Simulation summary

Task: estimate the DFT (PBEsol) result for the band of the bend of SiH bonded to three Si (the lower in wavenumber of 2 such; 2 modes per cell) at the reacting site after the step Ge2H6(g) → GeH3* + GeH3* (at two bonded surface atoms (bare Ge and bare Ge)) on Si(110) slab with H atoms on the remaining surface sites (1.3 nm² cell) (remark: the product may have lower forms).
Answer: intensity-weighted ⟨ν̃_harm⟩ 577 cm⁻¹

Task: estimate the DFT (PBEsol) result for the band of the O-H stretch of hydrogen-bonded OH bonded to Si (the higher in wavenumber of 2 such; one mode per cell) at the reacting site before the step In-O-H* + HfCl4 → In-O-HfCl3* + HCl (earlier: InMe3 binds at O-H and loses Me as CH4, then H2O replaces the grafted group's Me with OH, releasing CH4 (twice)) on (101) surface of α-cristobalite SiO₂ with 4.9 Q³ silanols/nm² (1.6 nm² cell) (remark: such values missed their lab check in r2SCAN+rVV10).
Answer: wave number (harmonic) 2979 cm⁻¹

Q: What does rev-vdW-DF2 give for the band of the antisymmetric deformation of CH3 bonded to Si (2 modes per cell) at the reacting site after the step SiH3CH3(g) → SiH2CH3* + H* (at the two atoms of one dimer (bare Si and bare Si)) on clean Si0.25Ge0.75(001)-2×1 (2.5 nm² cell) (remark: the product may have lower forms)?
A: The intensity-weighted ⟨ν̃_harm⟩ is 1399 cm⁻¹.

Task: estimate the DFT (PBEsol) result for the band of the Hf-O stretch of O bonded to three Hf and Si (one mode per cell) at the reacting site after the step O-H* + Si(nPr)Cl3 → O-Si(nPr)Cl2* + HCl on OH-covered monoclinic HfO₂(1̄11) (2.3 terminal OH nm⁻², 2.3 bridging OH nm⁻²) (1.3 nm² cell) (remark: such values missed their lab check in r2SCAN+rVV10; the product may have lower forms; less sure, as it couples to atoms that were held).
Answer: wave number (harmonic) 436 cm⁻¹

Q: What does RPBE at r2SCAN's lattice give for Be on Si's site next to interstitial F in 4H-SiC (P63mc) (4H polytype, charge -1, C1 symmetry, local vibrational mode: the 2nd highest of 5) (remark: may lie within the host's longitudinal optical band)?
A: The wave number within the harmonic approximation is 975 cm⁻¹.

Task: estimate the RPBE at r2SCAN's lattice result for Zr on Y's site next to interstitial O in cubic Y2O3 (Ia-3) (charge -2, C1 symmetry, local vibrational mode: the highest of 2, mainly a stretch of Zr-O) (remark: its lab check passed, but had no case like this).
Answer: wave number within the harmonic approximation 663 cm⁻¹

Q: What does DFT (PBEsol) give for the band of the antisymmetric Ru-O stretch of O bonded to Ir and Ru (one mode per cell) at the reacting site after the step RuO4 → RuO3* + O* on Ir(111) with no preadsorbed species (1.0 nm² cell) (remark: such values missed their lab check in r2SCAN+rVV10; the product may have lower forms)?
A: The wave number (harmonic) is 669 cm⁻¹.

Task: estimate the PBEsol at r2SCAN's lattice result for a defect pair of a C-for-N substitution and N on the O site (C_N–N_O) in Si₂N₂O (Cmc2₁, No. 36) (charge +2, C1 symmetry, local vibrational mode: the highest of 2, mainly a stretch of N-C) (remark: its lab check passed, but had no case like this).
Answer: wave number within the harmonic approximation 1373 cm⁻¹

Q: What does HSE06 at r2SCAN's lattice give for a defect pair of an Ag-for-Zn substitution and a S-for-O substitution (Ag_Zn–S_O) in wurtzite ZnO (P6₃mc, No. 186) (charge 0, nearly C3v symmetry, local vibrational mode: the 3rd highest of 3, in a phonon gap) (remark: its lab check passed, but had no case like this)?
A: The wave number within the harmonic approximation is 344 cm⁻¹.

Q: What does r2SCAN meta-GGA give for a defect pair of a Be-for-In substitution and P on the In site (Be_In–P_In) in cubic InP (F4̄3m, No. 216) (charge 0, Cs symmetry, local vibrational mode: the 2nd highest of 13 found about its light atoms) (remark: further local modes may be missing)?
A: The wave number within the harmonic approximation is 453 cm⁻¹ and the harmonic vibrational frequency (64-site supercell, single k-point) is 454 cm⁻¹.

Q: What does r2SCAN meta-GGA give for a defect pair of a C-for-S substitution and a W-for-Mo substitution (C_S–W_Mo) in 2H-MoS₂ (P6₃/mmc, No. 194) (2H polytype, at the measured lattice, charge 0, Cs symmetry, local vibrational mode: the 3rd highest of 3)?
A: The wave number within the harmonic approximation is 611 cm⁻¹ and the harmonic frequency with ¹³C substituted for ¹²C at the defect C atom is 591 cm⁻¹.

Task: estimate the DFT (PBEsol) result for the band of the wag of CH2 bonded to C and Zn (mixed with the rock of CH3 bonded to C; one mode per cell) at the reacting site after the step O-SiMe3* + ZnEt2 → O-ZnEt* + SiMe3Et (earlier: SiMe3(NMe2) binds at O-H and loses NMe2 as HNMe2) on (0001)-oriented α-Al₂O₃ with a hydroxylated surface (15.3 bridging OH sites/nm²) (1.4 nm² cell) (remark: such values missed their lab check in r2SCAN+rVV10; another conformer than in r2SCAN+rVV10; the product may have lower forms).
Answer: wave number (harmonic) 1151 cm⁻¹

Task: estimate the r2SCAN+rVV10 result for a gain peak (mostly the umbrella of CH3 bonded to N) in the infrared difference spectrum (after less before, reacting groups only, field normal to the surface, 20 cm-1 line width) of the step Ta(NMe2)5 → Ta(NMe2)4* + NMe2* on Ru(0001) with no preadsorbed species (1.0 nm² cell) (remark: such values missed their lab check in r2SCAN+rVV10; the product may have lower forms).
Answer: wave number (harmonic) 1451 cm⁻¹

Task: estimate the rev-vdW-DF2 result for the band of the wag of NH2 bonded to Hf and Si (mixed with the twist of NH2 bonded to Hf and Si; the 2nd highest in wavenumber of 4 such; one mode per cell) at the reacting site after the step N-H* + HfBr4 → N-HfBr3* + HBr on (0001) face of beta-Si₃N₄ carrying 6.0 NH₂ sites and 6.0 NH sites per nm² (1.5 nm² cell) (remark: such values missed their lab check in r2SCAN+rVV10; the product may have lower forms).
Answer: wave number (harmonic) 1010 cm⁻¹

Q: What does HSE06 hybrid DFT give for a defect pair of an O-for-Se substitution and a P-for-Se substitution (O_Se–P_Se) in 2H-WSe₂ (2H polytype, at the measured lattice, charge -1, C3v symmetry, local vibrational mode: the highest of 5)?
A: The wave number within the harmonic approximation is 559 cm⁻¹.

Q: What does rev-vdW-DF2 give for the band of the umbrella of CH3 bonded to C (3 modes per cell) at the reacting site before the step O-H* + O-SiH2(NHtBu)* → (O)2SiH2* + tBuNH2 (earlier: SiH2(NHtBu)2 binds at O-H and loses NHtBu as tBuNH2) on amorphous InGaZnO₄ slab bearing 6.9 OH per square nanometer of surface (1.2 nm² cell) (remark: such values missed their lab check in r2SCAN+rVV10; one small patch, and a learned potential made the glass)?
A: The intensity-weighted ⟨ν̃_harm⟩ is 1356 cm⁻¹.

Q: What does PBEsol at r2SCAN's lattice give for Be on Ga's site next to S on O's site in beta-Ga2O3 (C2/m) (charge +1, at a 4-fold site of Ga and a 3-fold site of O, C1 symmetry, local vibrational mode: the only one) (remark: its lab check passed, but had no case like this; may lie within the host's longitudinal optical band)?
A: The wave number within the harmonic approximation is 841 cm⁻¹.

Q: What does DFT (PBEsol) give for the band of the rock of CH3 bonded to N (mixed with the antisymmetric N-C stretch of CH3 bonded to N; the 3rd highest in wavenumber of 3 such; 6 modes per cell) at the reacting site after the step O-H* + Hf(NMe2)4 → O-Hf(NMe2)3* + HNMe2 on Ge(100)-(2×1) surface made up of H–Ge–Ge–OH dimers with all OH groups on one side of the row (1.3 nm² cell) (remark: another conformer than in r2SCAN+rVV10; the product may have lower forms)?
A: The intensity-weighted ⟨ν̃_harm⟩ is 1037 cm⁻¹.

Q: What does r2SCAN meta-GGA give for a defect pair of a Sc-for-Ga substitution and a Si-for-Ga substitution (Sc_Ga–Si_Ga) in wurtzite GaN (charge +1, C1 symmetry, local vibrational mode: the 2nd highest of 7, mainly a stretch of N-Si)?
A: The wave number within the harmonic approximation is 790 cm⁻¹, the harmonic LVM frequency ω with ³⁰Si instead of ²⁸Si as the defect Si atom is 784 cm⁻¹ and the harmonic LVM frequency for ¹⁵N instead of ¹⁴N at one nitrogen located 1.77 Å from the defect silicon is 776 cm⁻¹.

Q: What does r2SCAN meta-GGA give for a defect pair of a Hf-for-Ge substitution and a Si-for-Ge substitution (Hf_Ge–Si_Ge) in alpha-quartz GeO₂ (P3₁21, No. 152) (charge 0, C1 symmetry, local vibrational mode: the 7th highest of 9, in a phonon gap) (remark: its lab check passed, but had no case like this)?
A: The wave number within the harmonic approximation is 396 cm⁻¹ and the harmonic LVM frequency ω with ³⁰Si instead of ²⁸Si as the defect Si atom is 393 cm⁻¹.

Task: estimate the RPBE at r2SCAN's lattice result for a defect pair of an O monovacancy and an interstitial H atom (V_O–Hᵢ) in C-type Sc₂O₃ (charge 0, C1 symmetry, local vibrational mode: the 2nd highest of 2) (remark: the H fills the vacancy).
Answer: wave number within the harmonic approximation 986 cm⁻¹

Q: What does rev-vdW-DF2 give for the band of the bend of CH bonded to two C and Ru (the 2nd highest in wavenumber of 6 such; one mode per cell) at the reacting site after the step RuCp2 → Ru(C5H5)* + C5H5* on bare Ta(110) (1.2 nm² cell) (remark: such values missed their lab check in r2SCAN+rVV10; the product may have lower forms)?
A: The wave number (harmonic) is 1239 cm⁻¹.

Task: estimate the rev-vdW-DF2 result for the band of the rock of CH3 bonded to C (mixed with the twist of CH2 bonded to C and Zn; the highest in wavenumber of 5 such; one mode per cell) at the reacting site after the step ZnEt2 → ZnEt* + Et* on bare Mo(110) (1.1 nm² cell) (remark: such values missed their lab check in r2SCAN+rVV10; the product may have lower forms).
Answer: wave number (harmonic) 1197 cm⁻¹

Q: What does HSE06 at r2SCAN's lattice give for a defect pair of As on the Ga site and a C-for-As substitution (As_Ga–C_As) in cubic GaAs (charge +1, C3v symmetry, local vibrational mode: the 2nd highest of 2, mainly a stretch of As-C)?
A: The harmonic vibrational frequency (64-site supercell, single k-point) is 504 cm⁻¹.